crystal  space group  case  theory  remark  distance from Ba to Si (the 4 nearest Si) [Å]  stretching force constant between Ba and Si (the 4 nearest Si) [eV/Å²]
4H-SiC  P6_3mc  Ba dopant on a C site, 4H phase, h site of the C sublattice, +2 charge state, spin moment 2 μB  HSE06  from a small supercell, whose images affect the defect strongly  2.72  7.7